Q: What does r²SCAN give for NbGe2 on O-terminated diamond(001)?
A: The interfacial energy is -1.92 J/m^2.

Q: What does HSE06 give for AlAs(110) (F-43m)/Ge(110) (Fd-3m) (remark: this method missed its lab check)?
A: The barrier height for electrons going from the substrate to the film is 0.08 eV.
When the interface of Ge with AlAs is measured, the conduction band offset is 0.55 eV (AlAs's edge is the higher, 300 K).

Task: estimate the r2SCAN+rVV10 result for F-43m ZnS(110) on I4mm BaSrTi2O6(100) [perovskite (110)].
Answer: W<sub>sep</sub> 0.98 J/m^2, shortest film–substrate distance 2.02 Å and potential step due to the interface dipole 1.83 eV

Q: What does r2SCAN+rVV10 give for a SrSiO<sub>3</sub>(10-1) (C2/c)/CaO(100) (Fm-3m) junction?
A: The W<sub>sep</sub> is 0.56 J/m^2, the shortest film–substrate distance is 2.26 Å and the potential step due to the interface dipole is 0.77 eV.